| crystal | space group | theory | result |
|---|---|---|---|
| PbGeF6 | R-3m | DFT-PBE | ρ 6.01 g/cm³; cohesion energy 4.13 eV per atom |
| Y3Pt5Al4Si2 | Immm | DFT (r2SCAN) | E_form -1.12 eV per atom |
| Sn4Ta2O9 | #156 | r2SCAN+rVV10 | total magnetic moment per atom 0.00 Bohr magnetons per atom |
| KTlTe2 | #82 | r2SCAN+rVV10 | ρ 6.13 g/cm³; cohesion energy 2.72 eV per atom; density of states at the Fermi energy 0.261 per eV per atom |